First-principles data

With r²SCAN, we obtain for a bcc potassium metal(1 1 0) slab (14.8 Å thick layer) (remark: doubtful: it includes the strain energy of another functional's geometry) an E_surf of 0.11 J/m^2. Measurements on K (bcc, Im-3m) find a mean surface energy of 0.149 J/m².
Calculations on the (100) surface of MgHg4S5 (I-4m2) (8.3 Å film) with PBE+D3 (remark: doubtful: it includes the strain energy of another functional's geometry) yield an E_surf of 0.54 J/m^2.